1. Al7BN8 in Cm, Ir_Al center, atomically ordered alloy, substitution at the 4b Wyckoff site, 4 neighbouring N atoms, average site–N distance 1.90 Å: HSE06 nearest-neighbour distance d_NN of Ir (neighbour: N), charge 0 2.05 Å, Ir displacement from the ideal lattice site, charge state 0 0.28 Å, nearest-neighbour distance d_NN of Ir (neighbour: N), charge -1 2.06 Å, Ir displacement from the ideal lattice site, charge state -1 0.39 Å, nearest-neighbour distance d_NN of Ir (neighbour: N), charge -2 2.10 Å, Ir displacement from the ideal lattice site, charge state -2 0.51 Å